transition-state theory on optB88-vdW//r2SCAN+rVV10 (no better than guessing on published processes) gives the initial uptake of tricarbonyl(trimethylenemethane)ruthenium after the inhibitor 1-hexyne (100 Pa; a layer with a one-molecule gap in each cell wherever it stays) on bare TiN(100) versus amorphous Si3N4 with 4.3 NH2 and 4.3 NH per nm² (precursor at 10 Pa) (remark: r2SCAN+rVV10 missed its lab check on sticking probabilities; first steps on ideal surfaces, not a film's selectivity; one patch of a glass that a learned potential made; the limits are for a further step that takes 1 s or no time; the slab has a lower form; this approach missed its lab check on selectivity; uptake on TiN(100) is rough) a lower limit of log10 of the uptake rate on TiN(100) over that on Si3N4 (150 °C) of -8.7, a lower limit of log10 of the uptake rate on TiN(100) over that on Si3N4 (250 °C) of -9.5, a lower limit of log10 of the uptake rate on TiN(100) over that on Si3N4 (350 °C) of -10.1, a upper limit of log10 of the uptake rate on TiN(100) over that on Si3N4 (150 °C) of 9.1, a upper limit of log10 of the uptake rate on TiN(100) over that on Si3N4 (250 °C) of 8.8 and a upper limit of log10 of the uptake rate on TiN(100) over that on Si3N4 (350 °C) of 7.5.